Simulation summary

According to DFT-PBEsol, the (001) surface of Hf6Fe5Ni (space group Immm) (13.2 Å film) has a work function of 4.3 eV.

According to WC, ZrTi6Ge4(0001) surface (space group R-3m, no. 166) (t_film = 14.0 Å) has a work function of 4.5 eV.

At the DFT-PBEsol level, the (100) surface of La2Pt2In (space group P4/mbm) (3.9 Å film) shows a work function of 2.3 eV.

According to DFT-HSE06, Ta3Ga2N(001) surface (space group P4132, no. 213) (t_film = 5.2 Å) has a work function of 3.7 eV.

According to DFT-r2SCAN, a film with its surfaces parallel to the (110) planes of Ti2FeIn (thickness: approx. 8 Å, indexing: ordered cell, substitution: Cd for outermost In) has a work function of 4.3 eV.

At the DFT-PBEsol level, Co2PdNi6(001) surface (space group C2/m, no. 12) (t_film = 21.3 Å) shows a work function of 4.6 eV.

At the DFT-PBEsol level, ZrIn2(001) surface (space group I41/amd, no. 141) (t_film = 13.6 Å) shows a work function of 3.9 eV.

At the DFT-HSE06 level, Y3Co2Ni(110) surface (space group P4/mmm, no. 123) (t_film = 4.7 Å) shows a work function of 2.8 eV.